According to CCSD(T)//ωB97X-D3(BJ), the protolytic elimination of CH4 from AlH(CH3)2 + HBr to form AlH(CH3)Br in the gas phase (remark: the same calculation in ωB97M-V missed its lab check on activation energies; its basis overbinds saddles with such heavy atoms, so the barrier is probably too low) has an activation enthalpy at 298 K relative to the separated reactants on the singlet surface of 1.8 kJ mol⁻¹.

At the r²SCAN-D4//ωB97X-D3(BJ) level, the gas-phase oxidative addition of SiH2Cl2 to the iridium complex Ir(hfac)(CO)2, yielding Ir(SiH2Cl)(hfac)Cl(CO)2 (hfac: hexafluoroacetylacetonate) (remark: the same calculation in ωB97M-V missed its lab check on activation energies) shows an activation enthalpy at 298 K relative to the separated reactants on the singlet surface of 77.5 kJ mol⁻¹.

According to r²SCAN-D4//ωB97X-D3(BJ), the gas-phase oxidative addition Ru(cod)(CO)2 + CH3CH2I → Ru(C2H5)(cod)I(CO)2 (cod: 1,5-cyclooctadiene) (remark: the same calculation in ωB97M-V missed its lab check on activation energies; backside and radical paths weren't searched) has an activation enthalpy at 298 K relative to the separated reactants on the singlet surface of 56.4 kJ mol⁻¹.

According to PBE0-D3(BJ)//ωB97X-D3(BJ), the gas-phase addition MoO2Br2 + SiH3N(CH3)2 → MoO(N(CH3)2)(SiH3O)Br2 (remark: not checked against measurements) has an activation enthalpy at 298 K relative to the separated reactants on the singlet surface of 9.1 kJ mol⁻¹.

According to ωB97M-V//ωB97X-D3(BJ), the protolytic elimination of HBr from TaBr2F3 + HF to form TaBrF4 in the gas phase (remark: this method missed its lab check on activation energies) has an activation enthalpy at 298 K relative to the separated reactants on the singlet surface of -15.9 kJ mol⁻¹.

According to ωB97M-V//ωB97X-D3(BJ), the gas-phase abstraction WH2Cp2 + CF3 → WHCp2 + CHF3 (remark: this method missed its lab check on activation energies; strong spin-orbit coupling is left out) has an enthalpy barrier at 298 K with respect to the free reactants on the doublet potential energy surface of -13.4 kJ mol⁻¹.

According to PBE0-D3(BJ)//ωB97X-D3(BJ), the protolytic elimination of CH4 from BI(CH3)2 + HI to form BI2CH3 in the gas phase (remark: the same calculation in ωB97M-V missed its lab check on activation energies) has an activation enthalpy at 298 K relative to the separated reactants on the singlet surface of 73.2 kJ mol⁻¹.

At the ωB97M-V//ωB97X-D3(BJ) level, the gas-phase ligand exchange TaHI4 + SiH4 → TaH2I3 + SiH3I (remark: not checked against measurements) shows an activation enthalpy at 298 K relative to the separated reactants on the singlet surface of 77.6 kJ mol⁻¹.

At the PW6B95-D3(BJ)//ωB97X-D3(BJ) level, the gas-phase oxidative addition Pt(CH3)2(cod) + Cl2 → Pt(CH3)2(cod)Cl2 (cod: 1,5-cyclooctadiene) (remark: the same calculation in ωB97M-V missed its lab check on activation energies) shows an activation enthalpy at 298 K relative to the separated reactants on the singlet surface of 82.9 kJ mol⁻¹.

According to r²SCAN-D4//ωB97X-D3(BJ), the protolysis reaction MoF5(g) + CH3CH(CH3)OH(g) → Mo(CH3CH(CH3)O)F4(g) + HF(g) (remark: the same calculation in ωB97M-V missed its lab check on activation energies; the saddle lies below the separated products) has an enthalpy barrier at 298 K with respect to the free reactants on the doublet potential energy surface of -42.3 kJ mol⁻¹.

According to PW6B95-D3(BJ)//ωB97X-D3(BJ), the gas-phase protolysis SiH2Cl2 + CH3CH2OH → SiH2ClOCH2CH3 + HCl (remark: the same calculation in ωB97M-V missed its lab check on activation energies; part of the path wasn't followed, so the barrier may be higher) has an activation enthalpy at 298 K relative to the separated reactants on the singlet surface of 29.8 kJ mol⁻¹.

At the PBE0-D3(BJ)//ωB97X-D3(BJ) level, the protolysis of Nb(N(CH3)2)5 by N2H4 in the gas phase, giving Nb(N(CH3)2)4(NH2NH) and HN(CH3)2 (remark: the same calculation in ωB97M-V missed its lab check on activation energies) shows an activation enthalpy at 298 K relative to the separated reactants on the singlet surface of 29.7 kJ mol⁻¹.

According to CCSD(T)//ωB97X-D3(BJ), the ligand redistribution TaH2(CH3O)3(g) + AlH3(g) → TaH3(CH3O)2(g) + AlH2(CH3O)(g) (remark: not checked against measurements; the saddle lies below the separated products; its basis overbinds saddles with such heavy atoms, so the barrier is probably too low) has an activation enthalpy at 298 K relative to the separated reactants on the singlet surface of -117.5 kJ mol⁻¹.

At the PBE0-D3(BJ)//ωB97X-D3(BJ) level, the protolytic elimination of HI from SiH2IOCH3 + CH3OH to form SiH2(OCH3)2 in the gas phase (remark: the same calculation in ωB97M-V missed its lab check on activation energies) shows an activation enthalpy at 298 K relative to the separated reactants on the singlet surface of 33.8 kJ mol⁻¹.

At the r²SCAN-D4//ωB97X-D3(BJ) level, the oxidative addition reaction Ni(CO)3 + H2S → NiH(SH)(CO)3 in the gas phase (remark: the same calculation in ωB97M-V missed its lab check on activation energies) shows an activation enthalpy at 298 K relative to the separated reactants on the singlet surface of 83.3 kJ mol⁻¹.

At the PBE0-D3(BJ)//ωB97X-D3(BJ) level, the gas-phase reaction MoCp2 + Si(OH)(CH3)(OSiH3)2 → MoH(OSi(CH3)(OSiH3)2)Cp2 (second reactant: a molecular model of a silanol beside a methyl; surface modeled: a low-k organosilicate) (remark: not checked against measurements) shows an activation enthalpy at 298 K relative to the separated reactants on the singlet surface of 17.1 kJ mol⁻¹.